Calculated properties

K₂WO₄ (dipotassium tungstate) [C2/m, no. 12], (20-1)-oriented surface / r2SCAN+U / IP 5.11 eV
M'-yttrium tantalate / Boltzmann equation in r2SCAN / off-diagonal share of the lattice thermal conductivity at 300 K from r2SCAN Boltzmann transport 5.07 % / κL,max/κL,min at 300 K (r2SCAN, BTE) 1.67 / minimum principal component of κph(300 K) from the BTE at the r²SCAN level 4.72 W/m-K / average relative linewidth ⟨Γ/ω⟩ at 300 K from the r2SCAN phonon Boltzmann equation 1.86 % / mean phonon thermal conductivity at 300 K calculated with the r2SCAN functional 6.52 W/m-K
Tc₂N [P6₃/mmc, no. 194] / r2SCAN+rVV10, from the optical spectrum / Drude plasma energy ħω_p 5.41 eV
Hf₃N [R-3c, no. 167] / r2SCAN / signed spin polarisation of the current (majority +, minority −) 0.00 % / smallest principal plasma frequency 2.57 eV / ωp (maximum over directions) 3.66 eV / resistivity–MFP product 17.6 10⁻¹⁶ Ω m² / (ρλ)_min (best transport axis) 12.5 10⁻¹⁶ Ω m² / resistivity times electron mean free path along the axis where the product is largest 22.0 10⁻¹⁶ Ω m²
Zn₅In₂S₈ [I-4m2, no. 119] / DD-r2SCANH with spin-orbit coupling / theoretical energy band gap 3.13 eV; vs expt.: Zn5In2S8 (hexagonal): band gap = 2.84 eV
NiHfF₆ (01-12) [R-3, no. 148] / r2SCAN+U / IP 9.33 eV
Hf₂Sn [Pnma, no. 62] / r2SCAN+rVV10, for the best-conducting or the mean polarisation (remark: above a zero of ε1 at 0.61 eV that is too damped to count) / first plasmon energy Ep (best-conducting or mean polarisation) 17.43 eV
DyScSb [P4/nmm] / r2SCAN / V/N 25.5 Å3/atom
Cu₂CdO₄ [I4₁/amd, no. 141] / r2SCAN+U / V/N 12.2 Å3/atom
Ti₅Ir [Cmmm, no. 65] / r2SCAN / modulus of rigidity (G) 52 GPa / Young modulus 138 GPa
Cd4BeTe5 [I-4] / r2SCAN / E_form -0.53 eV per atom
KAsO₃ (potassium metaarsenate) [P-1, no. 2] / r2SCAN / electronic contribution to the dielectric constant from r2SCAN 2.41
Mg₂CdZnS₄ [I-42m, no. 121] / Boltzmann equation in the hybrid HSE06 / proportion of lattice thermal conductivity due to interband phonon tunnelling at 300 K (Boltzmann transport, HSE06) 1.24 % / ratio of maximum to minimum directional lattice thermal conductivity at 300 K from the Boltzmann transport equation with HSE06 1.33 / lattice contribution to the thermal conductivity at 300 K, minimized over direction (Boltzmann equation, HSE06 hybrid functional) 8.64 W/m-K / mean relative phonon linewidth at 300 K (BTE, HSE06) 1.12 % / average lattice thermal conductivity at 300 K (HSE06) 10.6 W/m-K
Li₇NbO₆ (10-1) [P1, no. 1] / r2SCAN / surface energy γ 0.84 J m⁻²
NiCO3 [R-3c] / the spin-polarised Bethe-Salpeter equation (on G0W0's levels from HSE06) / lowest crystal-field (d-d) exciton energy calculated with the BSE 0.76 eV
Ba₃Sn₂ [P4/mbm, no. 127] / r2SCAN+rVV10, with independent particles / film extinction coefficient at 365 nm 1.87 / n_film(365 nm) 2.11
InAl₂N₃ [Cmc2₁, no. 36] / TASK / theoretical Eg^dir − Eg (TASK) 0.00 eV
InSbSe [P2₁/m, no. 11] / HSE06 / theoretical energy band gap 1.10 eV
Rb2Li2GeO4 [P-1], (011) surface / r2SCAN+rVV10 / surface energy γ 0.56 J m⁻²
SrN₂ (strontium diazenide) [I4/mmm, no. 139] / LDA / E_form -0.85 eV per atom
AgSbS₂ (silver antimony sulfide) [Pnma, no. 62] / MPB, on r2SCAN with the gap of HSE06 / shortest wavelength with anomalous dispersion in a waveguide 747 nm
Zr3AlC [P4/mbm] / r2SCAN / E_form -0.62 eV per atom
L12 Mn3Sb [Pm-3m] / r2SCAN / E_form -0.08 eV per atom
Ca₂LaRh (041) [Cmcm, no. 63] / r2SCAN / surface energy γ 0.55 J m⁻²